Simulation summary

MgCd2Zn2S5 [Imm2] (-1% biaxial strain in the (001) plane) was studied in PET-OMat-S (machine-learned potential) (remark: without LO-TO splitting), where its highest optical phonon frequency at Γ equals 380 cm-1.